(0001) face of alpha-phase Al₂O₃, hydroxylated to 5.1 terminally bound and 5.1 bridge-bonded OH per nm², surface Al atom (bonded to 4 O; 1.7 Å below the surface's top heavy atom; one of 7 alike) by r2SCAN ΔSCF on r2SCAN+rVV10 geometries -> core-level Al 2p3/2 binding-energy shift (relative to the substrate's own line) -0.37 eV, initial-state part of the Al 2p3/2 shift (relative to the substrate's own line) -0.87 eV, final-state (screening) part of the Al 2p3/2 shift (relative to the substrate's own line) 0.50 eV